FeCo2Ni5 (space group Cmmm, orthorhombic) / DFT-PBEsol / V/N 10 A^3/atom